First-principles data

β1-Cu₃Al, aluminum-site silver, 1-in-8 replacement; DFT (PBEsol) (remark: doubtful); energy of substitution: 1.2 eV
τ-MnAl (P4/mmm), Nb substituting for Al, 6.25% Nb; PBEsol+DMFT; maximum dynamically screened moment of a d shell in the paramagnetic state: 2.511 μB; max. instantaneous d moment: 2.929 μB
monoclinic TlCuBiCl₆ (C2); r2SCAN+rVV10; CBM effective mass: 2.41 m0
hexagonal Sc₆RuTe₂ (P6̄2m); MS-B86bl; density of states within about 0.4 eV of the Fermi energy: 0.945 states/eV per atom
orthorhombic Pd₃Ge (010) surface (Pnma), 11.6 Å thick; r2SCAN+SOC; work function φ: 4.5 eV
Au₈Ag₃, (100)-cut slab, ~13 Å thick ({510} of the parent cubic lattice); DFT (PBEsol); calculated band gap: 0.0 eV
tetragonal ordered Ba₀.₂₅Sr₀.₇₅S (110) surface (P4/mmm), 6.1 Å thick; hybrid DFT (HSE06); surface formation energy: 0.4 J m-2
tetragonal URu₂Si₂ (100) surface (I4/mmm), 8.2 Å thick; DFT (PBEsol) (remark: not the ground state); magnetic moment: 0.4 μB/atom
tetragonal TaIr₂Cu (100) surface (I4/mmm), 7.9 Å thick; r2SCAN+SOC (remark: doubtful: it includes the strain energy of another functional's geometry); surface formation energy: 3.0 J m-2
hexagonal Ca₃N (P6₃/mcm), nitrogen-site carbon, 1-in-6 replacement; DFT (r2SCAN); density of states within about 0.4 eV of the Fermi energy: 0.503 states/eV per atom
orthorhombic Mo₂RhNi (110) surface (Pmmm), 8.8 Å thick; vdW-DF-cx; work function φ: 4.8 eV
hexagonal Sc₄GeN₃ (P6₃/mmc), germanium-site indium, 1-in-6 replacement; DFT (r2SCAN); length of lattice vector a: 3.214 Å; unit cell dimension c: 24.09 Å; mean dopant–neighbour distance over the 12 closest atoms: 3.092 Å; change in cell volume per atom: 1.092 %
orthorhombic Ta₅V₅Si₆ (Amm2), neutral tantalum-site vacancy (next to 5 Si, 6 Ta and 4 V), 32-atom simulation cell; r2SCAN+rVV10+SOC; density of states within about 0.4 eV of the Fermi energy: 0.593 states/eV per atom
2H-WSe₂ (P6₃/mmc), selenium-site tin, 1-in-16 replacement; vdW-DF-C09 (remark: doubtful: it includes the strain energy of another functional's geometry); energy of substitution: 2.9 eV
orthorhombic Mn₃AlB₄ (Pmmm), neutral aluminum-site vacancy, 32-atom simulation cell; PBEsol+DMFT; maximum dynamically screened moment of a d shell in the paramagnetic state: 1.275 μB; max. instantaneous d moment: 2.179 μB
MgLaZnIn (F-43m), Hg substituting for Zn, 1 in 8; DFT (r2SCAN); energy of substitution: -0.4 eV
Ag₂TcBr₆, two-dimensional structure; hybrid DFT (HSE06) (remark: doubtful: the cells may differ in a second way, such as a distortion that only some of them made, so their differences needn't come from the stated change); work function φ: 6.6 eV
La2ScRh4P3 (P-4m2); mBEEF; density of states within about 0.4 eV of the Fermi energy: 0.528 states/eV per atom
trigonal TaMo₂ (P3̄m1), neutral boron interstitial, 36-atom supercell, Mo-rich conditions; SOGGA (remark: doubtful: it includes the strain energy of another functional's geometry); energy of formation: 1.0 eV
epsilon-TiO, titanium-site cerium (6-fold site), 5.56% Ce-doped; HISS (remark: doubtful: the average over energy may be far from the value at the Fermi level itself, and can even change the other way); density of states within about 0.4 eV of the Fermi energy: 0.061 states/eV per atom
trigonal Ba₂Rh (101̄0) surface (P3̄m1), 15.4 Å thick; DFT-LDA; density of states within about 0.2 eV of the Fermi energy: 0.622 states/eV per atom
NaCl-type YSe (001) surface, 11.4 Å thick; DFT (PBEsol); density of states within about 0.2 eV of the Fermi energy: 0.520 states/eV per atom
rhombohedral ordered Sn₀.₅GeSi₁.₅N₄ (R3̄m), nitrogen-site oxygen (next to 1 Ge and 3 Si), 1-in-16 replacement; BLYP+D3(BJ) (remark: doubtful: the moment doesn't fit the electron count, so bands are partly filled on this k-mesh); net magnetic moment of the simulation cell (spin only): 0.537 μB; maximum site-projected spin moment: 0.245 μB
cubic Cu₃SbS₄ (P4̄3m); sX-LDA; density of states within about 0.4 eV of the Fermi energy: 0.137 states/eV per atom
tetragonal Hf₂MnRh (P4/mmm), manganese-site copper, 1-in-8 replacement; WC (remark: doubtful: it includes the strain energy of another functional's geometry); energy of substitution: 0.6 eV
tetragonal V₃W₃N₄ (P4mm); DFT (r2SCAN); length of lattice vector a: 2.897 Å; unit cell dimension c: 12.38 Å
monoclinic ThZrTiO₆ (Cm), neutral thorium-site vacancy, 36-atom simulation cell; r2SCAN+D3(BJ)-ATM; net magnetic moment of the simulation cell (spin only): 4 μB; maximum site-projected spin moment: 0.647 μB
tetragonal Mn₄CuAl₅ (110) surface (P4/mmm), 5.8 Å thick; DFT (PBEsol); surface formation energy: 2.0 J m-2
trigonal ordered MoS₀.₂₅Se₀.₅Te₁.₂₅ (P3m1), neutral molybdenum-site vacancy (site 1 of 4), relative to the pure elements, supercell of 36 atoms; DFT-LDA (remark: doubtful: it includes the strain energy of another functional's geometry); energy of formation: 3.6 eV
monoclinic Ir₂MnTe₆ (010) surface (C2/m), 7.9 Å thick; DFT (PBEsol); density of states within about 0.2 eV of the Fermi energy: 0.566 states/eV per atom; spin polarization ratio near the Fermi energy: -0.23 %; maximum site-projected spin moment: 3.236 μB
L12 Ni₃Sn, tin-site ruthenium, 1-in-8 replacement; PET-OMat-S (machine-learned potential); energy of substitution: 1.7 eV
monoclinic ordered Mg₀.₂Cd₀.₈Se (010) surface (Cm), 6.4 Å thick; HSE12s; electron affinity (EA): 3.7 eV